{"formula": "isolated slab with 6 metal-atom layers built from bulk ferroelectric Pca21 ZrO2 in the (001) orientation", "case": "polar axis c, 1×2 cell, with 2 × (OH⁻ added on the positive face and H⁺ added on the negative face), doped with 2 La for Zr and 1 O vacancy per 53 Å² cell, dopants in the outermost cation layer at the polarization's negative face", "xc": "LDA on r2SCAN+rVV10 geometries", "remark": "not checked against measurements", "La dopant formation energy with hexagonal La2O3 as source and monoclinic ZrO2 as sink [eV per La]": -0.751}